Simulation summary

tetragonal Sc₂In₃ (P4/m) / SevenNet-0 (machine-learned potential) / E_form -0.4 eV per atom